Simulation summary

amorphous GaZnO_x (Ga/Zn = 2/1), Ga atom (bonded to 4 O; 3.59 Å from the defect) at an O vacancy (charge +2; the missing O was bonded to 2 Ga and 1 Zn; nearest metals Zn at 1.8 Å, Ga at 2.1 Å, Ga at 2.6 Å, Zn at 3.0 Å and Ga at 3.3 Å)
functional: LAK on r2SCAN geometries
remark: such values missed their lab check; a learned potential made the glass
C_Q(⁷¹Ga): -19.8 MHz

amorphous InGaO_x (In/Ga = 1/5), Ga atom (bonded to 4 O; 3.44 Å from the defect) at interstitial H (charge -1; as a hydroxyl; nearest metals Ga at 2.6 Å, In at 2.7 Å, Ga at 2.8 Å, Ga at 3.1 Å and Ga at 3.2 Å)
functional: HSE06 on r2SCAN geometries
remark: such values missed their lab check; a learned potential made the glass; metals trap two of the electrons, and in HSE06 such forms are almost never as stable as charge +1; includes a lasting rearrangement of the glass; the sign means little, as η is near 1
C_Q(⁷¹Ga): -12.5 MHz

amorphous GaZnO_x (Ga/Zn = 5/1), Ga atom (bonded to 5 O; 3.34 Å from the defect) at an O vacancy holding one H (charge +1; as H on metal; the missing O was bonded to 3 Ga; nearest metals Ga at 1.6 Å, Ga at 2.0 Å, Ga at 3.0 Å, Ga at 3.1 Å and Zn at 3.3 Å)
functional: LAK on r2SCAN geometries
remark: such values missed their lab check; a learned potential made the glass; includes a lasting rearrangement of the glass
C_Q(⁷¹Ga): -17.9 MHz

In-Ga-Zn oxide (amorphous, 1:4:1 metal atomic ratio), Ga atom (bonded to 4 O at 1.81 to 1.92 Å) (the lower in coupling of 2 such), defect-free, quenched sample 3
functional: r2SCAN with semicore states
remark: such values missed their lab check; a learned potential made the glass
C_Q(⁷¹Ga): -21.0 MHz